[PBEsol] hexagonal tungsten carbide, pressurized to 2.5 GPa: relative volume variation = -0.603 %